DFT results

α-cristobalite SiO2(101) with 4.9 single silanols per nm², reaction O-H* + Si2Cl6 → O-Si(SiCl3)Cl2* + HCl (first ligand exchange; SiCl3 = trichlorosilyl), 1.63 nm² cell / transition-state theory on RPBE//r2SCAN+rVV10 (remark: r2SCAN+rVV10 missed its lab check on barriers) / log10 of the reaction rate per free site in s⁻¹ from the gas at 1 Torr and 100 °C -21.2 / log10 of the reaction rate per free site in s⁻¹ from the gas at 1 Torr and 200 °C -16.9 / log10 of the reaction rate per free site in s⁻¹ from the gas at 1 Torr and 300 °C -14.0 / log10 of the reaction rate per free site in s⁻¹ from the gas at 1 Torr and 400 °C -12.0
reaction Rh(acac)3* → Rh(CH3C(O)CC(CH3)O)(acac)2* + H* on Al/Rh-terminated RhAl(110), acac: acetylacetonate / harmonic transition-state theory on r2SCAN+rVV10//rev-vdW-DF2 (remark: the same calculation in rev-vdW-DF2 missed its lab check on barriers; the surface itself rearranges; close to its periodic image, so may depend on the cell's size) / log10 of the reverse rate constant in s⁻¹ at 300 °C, per site at unit coverages -14.9